First-principles data

[HSE06 hybrid DFT] 4H-SiC (P63mc, hexagonal), interstitial Hf diffusion, path: the lowest for long-range travel within one plane, charge +4 (remark: a rival form or path lies close; not checked against measurements): migration volume (positive if pressure raises the barrier) = 1.4 Å³, slope of the migration barrier with tensile biaxial strain in the (001) plane = 355 meV/%, slope of the migration barrier with tensile strain under uniaxial stress along [100] (minimum over orientations) = 105 meV/%, slope of the migration barrier with tensile strain under uniaxial stress along [100] (maximum over orientations) = 197 meV/%
[HSE06 hybrid DFT] wurtzite AlN, interstitial Si diffusion, path: the lowest for long-range travel within one plane, charge 0 (remark: a rival form or path lies close; not checked against measurements): migration volume (positive if pressure raises the barrier) = -1.8 Å³, slope of the migration barrier with tensile biaxial strain in the (001) plane = 102 meV/%, slope of the migration barrier with tensile strain under uniaxial stress along [100] (minimum over orientations) = -47 meV/%, slope of the migration barrier with tensile strain under uniaxial stress along [100] (maximum over orientations) = 139 meV/%